DFT results

Q: What does HISS give for V_Ga near the Al2O3/(110)-oriented In0.5Ga0.5As interface (9.1 Å into the In0.5Ga0.5As from interface 2, the lower (110) face of In0.5Ga0.5As against Al2O3, at a site bonded to 4 As, Fermi level at the VBM of In0.5Ga0.5As, against α-Ga) (remark: one site in one model; a hybrid's energy for a metal is a doubtful reference; not checked against measurements)?
A: The E_form(q = -1) is 4.72 eV, the E_form(q = -2) is 5.08 eV and the E_form(q = -3) is 5.69 eV.

Q: What does LAK on r2SCAN geometries give for a Zn atom (bonded to 4 O; 2.36 Å from the defect) at two interstitial H from a split H2 (charge 0; as one H on metal and a hydroxyl; the metals nearest to either H are In at 1.8 Å, Zn at 2.3 Å, Zn at 2.4 Å, In at 2.8 Å and In at 2.8 Å) in amorphous In-Zn oxide (In:Zn = 5:1) (remark: such values missed their lab check; a learned potential made the glass)?
A: The C_Q (e²qQ/h) of ⁶⁷Zn is -29.1 MHz.

Task: estimate the transition-state theory on ωB97M-V//r2SCAN+rVV10 result for the reaction PCl3(g) → PCl2* + Cl* (dissociative adsorption) at neighbouring atoms of two dimers in one row (bare Si and bare Si) on otherwise H-passivated Si(001)-2×1 surface (2.36 nm² surface cell) (remark: r2SCAN+rVV10 missed its lab check on barriers).
Answer: log10 of the rate coefficient in s⁻¹ for crossing the barrier out of the adsorbed state at 400 °C 11.8, log10 of the rate coefficient in s⁻¹ for crossing the barrier out of the adsorbed state at 600 °C 12.0, log10 of the rate coefficient in s⁻¹ for crossing the barrier out of the adsorbed state at 800 °C 12.1 and log10 of the rate coefficient in s⁻¹ for crossing the barrier out of the adsorbed state at 1000 °C 12.2

Q: What does r2SCAN on HSE06 geometries give for interstitial iridium (Ir_i) in sapphire (aluminium oxide) (charge 0, spin 1/2, about C1 symmetry, nucleus: O with 4 Al at 1.90 to 2.00 Å and 1 Ir at 2.48 Å, 2.48 Å from the atom with the most spin) (remark: this charge is never the stable one; in a test radical the isotropic part was over 25% off the all-electron value)?
A: The ¹⁷O isotropic hyperfine coupling constant is -53.8 MHz and the anisotropic ¹⁷O hyperfine coupling constant b (A∥ = a + 2b) is -8.57 MHz.

Q: What does r2SCAN meta-GGA give for an H atom (neighbours Zn at 1.64 Å (which has 3 O), In at 1.89 Å (4 O), In at 2.45 Å (4 O); nearest O at 2.66 and 2.93 Å) at an O vacancy holding one H (charge +1; as H on metal; the missing O was bonded to 2 In and 1 Zn; nearest metals Zn at 1.8 Å, In at 2.0 Å, In at 2.3 Å, In at 3.2 Å and Zn at 3.5 Å) in amorphous indium zinc oxide with an atomic In:Zn ratio of 1:2 (remark: such values missed their lab check, which had only other elements; a learned potential made the glass)?
A: The nuclear quadrupole coupling constant C_Q of ²H is 0.052 MHz and the asymmetry parameter η of the electric field gradient tensor is 0.79.

Task: estimate the DFT (PBEsol) result for the band of the bend of OH bonded to two Zr (mixed with the rock of CH3 bonded to Si; the lower in wavenumber of 2 such; 3 modes per cell) at the reacting site after the step O-H* + SiMe3(NMe2) → O-SiMe3* + HNMe2 on hydroxylated monoclinic ZrO2(001), with 7.5 bridging OH per nm² (1.1 nm² cell) (remark: not checked against measurements; the product may have lower forms; less sure, as it couples to atoms that were held).
Answer: out-of-plane IR intensity per cell 9.6 km/mol

Task: estimate the r2SCAN meta-GGA result for an O atom (neighbours Ga at 1.89 Å (which has 4 O), Zn at 1.93 Å (4 O), In at 2.02 Å (4 O); 3.0 Å from the defect) at an O vacancy with one H 4.1 Å away (charge 0; as H on metal; the missing O was bonded to 2 In, 1 Ga and 1 Zn; the metals nearest to the vacant site are In at 1.9 Å, In at 2.1 Å, Zn at 2.2 Å, Ga at 3.3 Å and Ga at 3.4 Å) in InGaZnO4 (amorphous) (remark: a learned potential made the glass; it may ionize in a larger cell; this form is never the stable one in HSE06).
Answer: s-projected atomic spin population (PAW sphere) 0.004 electrons and p-orbital spin population in the atom's PAW sphere 0.053 electrons

Q: What does PBEsol on rescaled RPBE geometries give for the P–vacancy complex in cubic Ni (nickel) (Fm-3m) (ferromagnetic state, vacancies in thermal equilibrium, PH3 and H2 partial pressures both 1 bar, provided no compound forms) (remark: not checked against measurements; beyond the dilute limit, so only a formal value)?
A: The log₁₀ solubility of P (P/host atomic ratio) at 100 °C is 22.1, the log₁₀ solubility of P (P/host atomic ratio) at 400 °C is 13.0 and the log₁₀ solubility of P (P/host atomic ratio) at 800 °C is 8.9.

Q: What does r2SCAN on HSE06 geometries give for Ga on Al's site next to Ti on Al's site in wurtzite AlN (P63mc) (charge 0, spin 1/2, about C1 symmetry, nucleus: Al with 4 N at 1.87 to 1.90 Å, 3.15 Å from the atom with the most spin)?
A: The ²⁷Al quadrupolar coupling constant is 1.76 MHz and the net unpaired spin inside the atomic Voronoi polyhedron is 0.004 electrons.

Task: estimate the rev-vdW-DF2 result for NiCl2 adsorbed on Ni-terminated δ-Ni2Si(100) (axes b < a < c) precovered with 22.9 Ni per nm² (1.05 nm² cell) (remark: this method missed its lab check on clean surfaces; a bond is so stretched that an adsorbate may be little more than its pieces; an adsorbed state may be short-lived; it may split as it lands).
Answer: adsorbate binding energy (negative = attractive) -4.22 eV and adsorption energy difference from the bare surface (positive if weaker) -0.34 eV

Q: What does PBE0-D3(BJ)/SMD//B3LYP-D4 give for the attack of HF(aq) that breaks the Si–N bond of SiF3-NHSi(NH2)3 (a cluster representing silicon nitride) (3 added explicit waters, c(etchant) = 1 mol/L, along the associative path) (remark: this method missed its lab check)?
A: The reactant-complex free energy at 25 °C, referenced to the free reactants is -1.4 kJ/mol, the G_rel of the 1st TS (forming Si–F bond, 25 °C, zero at separated reactants) is 12.1 kJ/mol, the Gibbs free energy of the first intermediate (adduct) relative to the separated reactants at 25 °C is -50.6 kJ/mol, the G(TS2) − ΣG(isolated reactants) for the Si–O bond-forming step at 25 °C is -15.6 kJ/mol, the relative Gibbs energy of the adduct INT2 (25 °C, separated reactants as zero) is -22.6 kJ/mol and the ΔG(TS3, 2 H transfers) vs. separated reactants at 25 °C is -6.0 kJ/mol.

Task: estimate the r2SCAN with a full core hole result for an O atom (neighbours Ga at 1.88 Å (which has 4 O), Ga at 2.01 Å (5 O), In at 2.16 Å (5 O), In at 2.45 Å (5 O); 1.63 Å from the defect) at an O vacancy (charge +2; the missing O was bonded to 2 In and 1 Ga; nearest metals In at 2.1 Å, Ga at 2.2 Å, In at 2.5 Å, In at 2.9 Å and In at 3.1 Å) in amorphous indium gallium oxide with an atomic In:Ga ratio of 1:2 (remark: such values missed their lab check; a learned potential made the glass; includes a lasting rearrangement of the glass).
Answer: oxygen K-edge absorption threshold shift ΔE relative to the same atom in the absence of the defect 0.48 eV and change in oxygen K-edge X-ray absorption centroid energy from that of the same atom without the defect -0.19 eV

Task: estimate the r2SCAN+rVV10 result for layered hexagonal phase of Al0.75Sc0.25N containing zinc at 4.17% and hafnium at 4.17% of the cation sites, constrained to stay flat (0 GPa, Al32Sc12Hf2Zn2N48 quasirandom supercell, single configuration).
Answer: effective coordination number of Al 4.5, mean bond distance of Al to its bonded neighbours 1.969 Å, effective coordination number of Hf 4.8, mean bond distance of Hf to its bonded neighbours 2.075 Å, effective coordination number of Sc 4.9 and mean bond distance of Sc to its bonded neighbours 2.110 Å

Q: What does LAK on r2SCAN geometries give for an In atom (bonded to 6 O; 3.61 Å from the defect) at an O vacancy (charge +2; the missing O was bonded to 2 In, 1 Ga and 1 Zn; nearest metals In at 2.3 Å, In at 2.3 Å, Ga at 2.3 Å, Zn at 2.4 Å and Ga at 3.6 Å) in non-crystalline In–Ga–Zn oxide with [In]:[Ga]:[Zn] = 3:2:1 (remark: such values missed their lab check, which had only other elements; a learned potential made the glass; includes a lasting rearrangement of the glass)?
A: The ¹¹⁵In NMR quadrupolar coupling parameter C_Q is 216 MHz.

Task: estimate the RPBE on r2SCAN geometries result for vacancy-mediated migration of sodium in trigonal Al3Ni2 (P-3m1) (Al sublattice, paired with V_Al, rich limits at the elemental references or the onset of spontaneous vacancy formation, other compounds not considered) (remark: the same calculation in r2SCAN missed its lab check; an upper bound; diffusion in real samples may be far faster).
Answer: activation energy for diffusion including vacancy formation in the nickel-rich limit 2.43 eV and activation energy for diffusion including vacancy formation in the aluminum-rich limit 3.42 eV

Task: estimate the ωB97X-D3(BJ) result for the gas-phase protolytic release of cyclopentadiene from CpTa(CO)4 by HCOOH, leaving Ta(HCOO)(CO)4.
Answer: internuclear separation of the reacting Ta–C bond in the first reactant 2.39 Å, MBO(Ta–C) for the reacting bond in the first reactant 1.89, atomic charge of Ta in the first reactant from Hirshfeld population analysis 0.17 e, separation between the H and O atoms of the second reactant's reacting bond 0.97 Å and BO_Mayer(H–O) of the reacting bond in reactant 2 0.95

Task: estimate the HISS result for an H-occupied O vacancy in amorphous In-Al oxide with In:Al = 2:1 (remark: a learned potential made the glass; not checked against measurements; in r2SCAN it would probably ionise first at some sites).
Answer: standard deviation of the minimum single-jump activation energy across sites (H hopping among metals, charge +1) 0.45 eV

Q: What does PBEsol on r2SCAN+rVV10 geometries give for a free-standing (001) film of 6 cation layers cut from polar orthorhombic (Pca21) HfO2 (polar axis c, 1×2 cell, with 2 × (OH⁻ added on the positive face and H⁺ added on the negative face), doped with 1 Al for Hf and 1 F for O per 52 Å² cell, dopants in the outermost cation layer at the polarization's negative face) (remark: the same calculation in r2SCAN+rVV10 missed its lab check; includes a rearrangement of a face with the dopants in the middle)?
A: The solute segregation energy E_segr from the film's mid-thickness (negative for favourable segregation) is -1.119 eV per Al.

Q: What does harmonic transition-state theory on RPBE//rev-vdW-DF2 give for the reaction Pt(CH3)2(CO)2* → Pt(CH3)2(CO)* + CO* on Si-terminated PtSi(011) (axes b < a < c) precovered with 3.8 CH3 per nm² (1.58 nm² cell) (remark: may be too fast, as any rise to the separated fragments isn't counted; the reactant is unbound in this method, so this means little)?
A: The log10 of the forward rate constant in s⁻¹ at 200 °C is 12.4, the log10 of the forward rate constant in s⁻¹ at 300 °C is 12.6 and the log10 of the forward rate constant in s⁻¹ at 400 °C is 12.8.

Q: What does DFT (PBEsol) give for an uncharged 180° domain wall in an NbOI2-type monolayer of NbOClI (Cl and I on alternate bridges, with the metals paired across Cl) (started within a pair of chains, two walls per 4 cells) (remark: not checked against measurements; the wall may be at a saddle, and functionals differ widely)?
A: The DW energy EDW (negative if the striped state is preferred) is 0.46 meV/Å, the wall width from the steepest gradient between rows is 3.3 Å and the ratio of the peak polar displacement between domain walls to that of the monodomain layer is 0.99.

Q: What does LAK on r2SCAN geometries give for an O atom (bonded to 4 In at 2.10 to 2.31 Å) (the higher in coupling of 2 such) in In2O3 (amorphous) (quenched sample no. 5, free of defects) (remark: such values missed their lab check; a learned potential made the glass)?
A: The electric quadrupole coupling constant C_Q of the O-17 nucleus is 3.21 MHz.

Task: estimate the HSE06 hybrid DFT result for a gold atom occupying a magnesium lattice site (AuMg) in cubic MgO (magnesia) (Fm-3m) (total magnetization (μB): 1 for q = +2, 2 for q = +1) (remark: the spin is unsure; such values missed their lab check).
Answer: emission FWHM at 0 K for electron capture in charge state +2 0.83 eV

Q: What does HSE06 hybrid DFT give for a phosphorus atom occupying a silicon lattice site neighboring the silicon vacancy (PSi–VSi) in α-quartz silicon dioxide (spin magnetic moments of 1 and 0 μB in charge states 0 and -1, respectively, metastable in charge state 0)?
A: The mass-weighted atomic displacement between the relaxed 0 and -1 charge states is 2.07 amu^½ Å and the maximum atomic displacement between charge states 0 and -1 is 0.18 Å.

Task: estimate the LAK on r2SCAN geometries result for an O atom (bonded to 2 In and 2 Zn at 2.04 to 2.23 Å) in amorphous indium zinc oxide with an atomic In:Zn ratio of 1:3 (quenched sample no. 7, free of defects) (remark: such values missed their lab check; a learned potential made the glass).
Answer: electric quadrupole coupling constant C_Q of the O-17 nucleus -3.21 MHz